DFT results

When Bi5InSr2 [#139] (initial structure: I4/mmm) is calculated with BLYP, the atomic volume is 35.7 Å³/atom.
We ran CHGNet 0.3.0 (machine-learned potential) on CuSrO2 [#63] and found that its atomic volume is 14.6 Å³/atom.